With rev-vdW-DF2//r2SCAN+rVV10, we obtain for the reaction SiHCl* → Si* + HCl(g) (elimination from an adsorbed fragment; the group's Cl leaves with one of its own H atoms) bridging neighbouring atoms of two dimers in one row (Ge and Ge) on otherwise H-covered Si(001)-2×1, with its top layer of Ge (2.36 nm² cell) (remark: not checked against measurements) an activation barrier of 2.49 eV and a reverse barrier (from the adsorbed products) of 0.83 eV. Calculations on the gas-phase reaction WOI → WO + I with optB88-vdW//PBE0-D3(BJ) (remark: not checked against measurements; spin-orbit coupling is treated only roughly; a ground state's spin is unsure) yield a reaction enthalpy at 298 K of 297.1 kJ/mol.